First-principles data

Compound & Method & Remark & Result \\
\hline
Cd on amorphous SiO2 & DFT-r2SCAN & a learned potential made the glass & effective work function 3.81 eV; work function of the parted electrode 3.89 eV; unrelaxed work of separation 0.148 J/m² \\
interface between Ag and a-SiO$_2$ & DFT-r2SCAN & a learned potential made the glass & effective work function 3.98 eV; work function of the parted electrode 4.03 eV; unrelaxed work of separation 0.238 J/m² \\
interface between Cu$_3$Co and a-SiO$_2$ & DFT-r2SCAN & a learned potential made the glass & effective work function 4.13 eV; work function of the parted electrode 4.32 eV; unrelaxed work of separation 0.529 J/m² \\
interface between Be$_3$Ti and a-Al$_2$O$_3$ & DFT-r2SCAN & a learned potential made the glass; this method failed a lab check: effective work function on HfO₂ & effective work function 3.71 eV \\
interface between Ru$_3$Co and a-ZrO$_2$ & DFT-r2SCAN & a learned potential made the glass; this method failed a lab check: effective work function on HfO₂ & effective work function 4.48 eV \\
interface between Ag$_3$Hf and a-Al$_2$O$_3$ & DFT-r2SCAN & a learned potential made the glass; this method failed a lab check: effective work function on HfO₂ & effective work function 3.93 eV \\
Al3Lu on amorphous Al2O3 & DFT-r2SCAN & a learned potential made the glass; this method failed a lab check: effective work function on HfO₂ & effective work function 3.59 eV \\
interface between BaTi and a-HfO$_2$ & DFT-r2SCAN & a learned potential made the glass; this method failed a lab check: effective work function on HfO₂ & effective work function 3.24 eV \\